First-principles data

HSE06 run on Rb2K2ZnP2 [R-3m], +1.2% uniaxial strain along [1-100] finished: calculated Eg = 1.5 eV
MACE-MPA-0 (machine-learned potential) run on Y3Pd2Ga7 [#166] finished: stiffness matrix element C44 = 38.53 GPa, Poisson's ratio (Voigt–Reuss–Hill average) = 0.278, isotropic aggregate VP = 4.333 km s⁻¹, polycrystalline transverse sound velocity = 2.404 km s⁻¹, Debye temperature from elastic wave velocities = 300.6 K
PET-OMAD-S (machine-learned potential) run on Cu2SnP2 [#122] finished: formation energy = 0.1 eV atom⁻¹
r²SCAN+D3(BJ) run on C8H7BrO2 [P-1], +1% biaxial strain in the (001) plane (remark: doubtful) finished: electron effective mass m* = 6.21 m₀
PBEsol run on InB2 [#191] finished: electronic DOS in a window of about ±0.2 eV centered on the Fermi energy = 0.254 states/eV per atom, mean Fermi velocity ⟨vF⟩ = 12.77 10⁵ m/s
BEEF-vdW run on FeNiP [#189], at the lattice parameters of FeNiAs finished: electronic DOS in a window of about ±0.2 eV centered on the Fermi energy = 0.993 states/eV per atom, spin polarisation of the electronic states near the Fermi level = -39.27 %, maximum local spin moment = 2.441 Bohr magnetons
HSE06 run on Ti2Ag2CoCuAl2 [P-4m2] (remark: doubtful) finished: V/N = 15 Å3/atom
PBEsol+DMFT run on Ti4CrN4 [#87], biaxially strained by +2.4% in the (001) plane finished: calculated Eg = 0.0 eV